crystal & system & functional & remark & minimum segregation energy over all sites, relative to a substitutional site in bulk RuAl (negative if bound) [eV] \\
\hline
Si on an Al site at the Σ7 (321)[-111] symmetric tilt grain boundary of CsCl-structured RuAl & one solute atom per 1.00 nm² & DFT-r2SCAN & not checked against measurements & -0.24 \\